indium titanate (Cmcm) by DFT (r2SCAN) → clamped-ion dielectric permittivity ε(∞) 4.44, ionic part of the relative permittivity 16.4, refractive index 2.11, linear birefringence 0.050, R (below Eg) 0.127, electronic contribution to the polarizability 13.6 Å³ per formula unit